DFT results

## LiBe4P3 (I4mm), (105) surface
DFT (r2SCAN) results
surface energy: 0.50 J/m²

## HfTiFe3Ga (R3m), (01-12) surface
DFT (r2SCAN) results
surface energy: 2.38 J/m²

## ScPdAuGa(111) surface (F-43m, no. 216)
DFT (r2SCAN) results
surface energy: 1.24 J/m²

## SrCaAlAsO6(11-2) surface (Cm, no. 8)
DFT (r2SCAN) results
remark: may be polar
surface energy: 1.27 J/m²

## Cu6B12O25 (C2), (111) surface
DFT (r2SCAN) results
remark: may be polar
surface energy: 0.97 J/m²

## Cu3BeTe4(001) surface (I-42m, no. 121)
r²SCAN+rVV10 results
surface energy: 0.47 J/m²

## Ca2TiReO6(012) surface (P21/c, no. 14)
DFT (r2SCAN) results
surface energy: 1.58 J/m²

## Ir2WO6 (P321), (01-11) surface
DFT (r2SCAN) results
remark: may be polar
surface energy: 1.75 J/m²